r2SCAN-D4//ωB97X-D3(BJ) predicts that the gas-phase dissociative ionization e⁻ + Co(C2Me2)(CO)2(NO) → Co(CO)2(NO)⁺ + MeC≡CMe + 2 e⁻ (C2Me2: 2-butyne) (remark: not checked against measurements) has a 0 K thermochemical threshold energy of 9.36 eV.
ωB97M-V//ωB97X-D3(BJ) gives the gas-phase dissociative electron attachment e⁻ + SbMe2Ph → SbMe2⁻ + Ph (remark: not checked against measurements) a 0 K thermochemical threshold energy of 2.13 eV.
PBE0-D3(BJ)//ωB97X-D3(BJ) gives the gas-phase dissociative electron attachment e⁻ + BMe2(acac) → BMe2⁻ + acac (acac: acetylacetonato) (remark: not checked against measurements) a 0 K thermochemical threshold energy of 5.60 eV.
B2GP-PLYP-D3(BJ)//ωB97X-D3(BJ) predicts that the gas-phase dissociative electron attachment e⁻ + Fe(OAc)3 → Fe(OAc)2 + OAc⁻ (remark: not checked against measurements) has a 0 K thermochemical threshold energy of -0.40 eV.
r2SCAN-D4//ωB97X-D3(BJ) gives the gas-phase dissociative electron attachment e⁻ + Mo(NCMe)2 → Mo(NCMe)⁻ + MeCN (NCMe: acetonitrile) (remark: not checked against measurements; a ground state's spin is unsure) a 0 K thermochemical threshold energy of 1.24 eV.
B2GP-PLYP-D3(BJ)//ωB97X-D3(BJ) predicts that the gas-phase dissociative ionization e⁻ + La(NH2)(NMe2)2 → La(NH2)(NMe2)⁺ + NMe2 + 2 e⁻ (remark: not checked against measurements) has a 0 K thermochemical threshold energy of 8.22 eV.
r2SCAN-D4//ωB97X-D3(BJ) predicts that the gas-phase dissociative electron attachment e⁻ + WCl5(NHtBu) → WCl5⁻ + NHtBu (remark: not checked against measurements) has a 0 K thermochemical threshold energy of -0.88 eV.
CCSD(T)//ωB97X-D3(BJ) predicts that the gas-phase ion-pair formation e⁻ + CuCp(CO) → CuCp⁻ + CO⁺ + e⁻ (remark: not checked against measurements; a structure keeps a stray imaginary mode) has a 0 K thermochemical threshold energy of 15.32 eV.
B2GP-PLYP-D3(BJ)//ωB97X-D3(BJ) predicts that the gas-phase dissociative ionization e⁻ + CrCp(NH2) → Cr(NH2) + Cp⁺ + 2 e⁻ (remark: not checked against measurements) has a 0 K thermochemical threshold energy of 11.79 eV.
PBE0-D3(BJ)//ωB97X-D3(BJ) predicts that dissociative ionization of gaseous Cr(C2H4)(CO)4 by electron impact to give Cr(C2H4)(CO)3 + CO⁺ + 2 e⁻ (remark: not checked against measurements) has a 0 K thermochemical threshold energy of 15.79 eV.
PBE0-D3(BJ)//ωB97X-D3(BJ) predicts that the gas-phase dissociative electron attachment e⁻ + NbCl4(OSiMe3) → NbCl4⁻ + OSiMe3 (remark: not checked against measurements) has a 0 K thermochemical threshold energy of 1.42 eV.
ωB97M-V//ωB97X-D3(BJ) predicts that the gas-phase dissociative ionization e⁻ + Hf(NH2)2(NMe2) → Hf(NH2)2 + NMe2⁺ (rearranged) + 2 e⁻ (remark: not checked against measurements; the spin-orbit correction may lower a closed shell slightly too much) has a 0 K thermochemical threshold energy of 9.46 eV.
B2GP-PLYP-D3(BJ)//ωB97X-D3(BJ) predicts that the gas-phase ion-pair formation e⁻ + Ta(NMe2)2 → Ta(NMe2)⁻ + NMe2⁺ (rearranged) + e⁻ (remark: not checked against measurements) has a 0 K thermochemical threshold energy of 9.73 eV.
r2SCAN-D4//ωB97X-D3(BJ) gives the gas-phase dissociative ionization e⁻ + Ni(dmae)2 → Ni(dmae)⁺ + dmae + 2 e⁻ (dmae: 2-dimethylaminoethoxo) (remark: not checked against measurements) a 0 K thermochemical threshold energy of 10.68 eV.
r2SCAN-D4//ωB97X-D3(BJ) gives the gas-phase dissociative electron attachment e⁻ + LaH(NEtMe)2 → LaH(NEtMe) + NEtMe⁻ (remark: not checked against measurements) a 0 K thermochemical threshold energy of 2.78 eV.
CCSD(T)//ωB97X-D3(BJ) gives the gas-phase ion-pair formation e⁻ + BMe2(CH2SiMe3) → BMe(CH2SiMe3)⁺ + CH3⁻ + e⁻ (remark: not checked against measurements) a 0 K thermochemical threshold energy of 9.85 eV.
CCSD(T)//ωB97X-D3(BJ) predicts that the gas-phase ion-pair formation e⁻ + SiF3(OSiMe3) → SiF3⁻ + OSiMe3⁺ (rearranged) + e⁻ (remark: not checked against measurements) has a 0 K thermochemical threshold energy of 10.01 eV.
ωB97M-V//ωB97X-D3(BJ) predicts that the reaction Mn(CF3)(CO)5(g) + e⁻ → Mn(CO)5⁺(g) + CF3⁻(g) + e⁻ (remark: not checked against measurements; far from the other functionals) has a 0 K thermochemical threshold energy of 7.93 eV.
ωB97M-V//ωB97X-D3(BJ) gives the gas-phase ion-pair formation e⁻ + Ga(OH)(Me-amd)2 → Ga(OH)(Me-amd)⁺ + Me-amd⁻ + e⁻ (Me-amd: N,N'-dimethylacetamidinato) (remark: not checked against measurements) a 0 K thermochemical threshold energy of 7.74 eV.
ωB97M-V//ωB97X-D3(BJ) predicts that the gas-phase dissociative electron attachment e⁻ + Pt(OH)(Me-amd) → Pt(Me-amd)⁻ (rearranged) + OH (Me-amd: N,N'-dimethylacetamidinato) (remark: not checked against measurements) has a 0 K thermochemical threshold energy of 2.36 eV.
B2GP-PLYP-D3(BJ)//ωB97X-D3(BJ) predicts that the gas-phase ion-pair formation e⁻ + Se(NMe2) → Se⁻ + NMe2⁺ (rearranged) + e⁻ (remark: not checked against measurements) has a 0 K thermochemical threshold energy of 6.29 eV.
ωB97M-V//ωB97X-D3(BJ) gives the gas-phase dissociative ionization e⁻ + Mn(CF3)(CO)4 → Mn(CF3)(CO)3 + CO⁺ + 2 e⁻ (remark: not checked against measurements) a 0 K thermochemical threshold energy of 15.53 eV.
ωB97M-V//ωB97X-D3(BJ) predicts that the gas-phase dissociative electron attachment e⁻ + Zr(OMe)4(OMe2) → Zr(OMe)3(OMe2)⁻ (as loosely held pieces) + OCH3 (remark: not checked against measurements) has a 0 K thermochemical threshold energy of 4.81 eV.
PBE0-D3(BJ)//ωB97X-D3(BJ) predicts that the gas-phase ion-pair formation e⁻ + Pt(MeCp)Me2(NH2) → PtMe2(NH2)⁺ + MeCp⁻ + e⁻ (remark: not checked against measurements) has a 0 K thermochemical threshold energy of 8.22 eV.
B2GP-PLYP-D3(BJ)//ωB97X-D3(BJ) gives the gas-phase dissociative electron attachment e⁻ + SbCl3(SMe2) → SbCl2(SMe2) + Cl⁻ (remark: not checked against measurements) a 0 K thermochemical threshold energy of -0.11 eV.
ωB97M-V//ωB97X-D3(BJ) predicts that the gas-phase dissociative ionization e⁻ + Zr(NCO)(NMe2)3 → Zr(NCO)(NMe2)2⁺ + NMe2 + 2 e⁻ (remark: not checked against measurements) has a 0 K thermochemical threshold energy of 9.72 eV.
B2GP-PLYP-D3(BJ)//ωB97X-D3(BJ) predicts that the gas-phase dissociative ionization e⁻ + TiH(vinyl)3 → TiH(vinyl)2 + C2H3⁺ + 2 e⁻ (remark: not checked against measurements) has a 0 K thermochemical threshold energy of 11.55 eV.
CCSD(T)//ωB97X-D3(BJ) gives the gas-phase dissociative ionization e⁻ + BBr3(PMe3) → BBr2(PMe3) + Br⁺ + 2 e⁻ (remark: not checked against measurements) a 0 K thermochemical threshold energy of 15.57 eV.
r2SCAN-D4//ωB97X-D3(BJ) predicts that the gas-phase dissociative electron attachment e⁻ + InCl2(hfac) → InCl2 + hfac⁻ (hfac: hexafluoroacetylacetonato) (remark: not checked against measurements) has a 0 K thermochemical threshold energy of -0.34 eV.
PBE0-D3(BJ)//ωB97X-D3(BJ) gives the gas-phase dissociative ionization e⁻ + SePhCl → SeCl⁺ + Ph + 2 e⁻ (remark: not checked against measurements) a 0 K thermochemical threshold energy of 12.34 eV.
B2GP-PLYP-D3(BJ)//ωB97X-D3(BJ) gives the gas-phase dissociative electron attachment e⁻ + NiF(iPr-amd) → NiF⁻ + iPr-amd (iPr-amd: N,N'-diisopropylacetamidinato) (remark: not checked against measurements; a ground state's spin is unsure) a 0 K thermochemical threshold energy of 2.72 eV.
r2SCAN-D4//ωB97X-D3(BJ) predicts that the gas-phase dissociative ionization e⁻ + YCl3(NMe3) → YCl2(NMe3)⁺ + Cl + 2 e⁻ (remark: not checked against measurements) has a 0 K thermochemical threshold energy of 11.05 eV.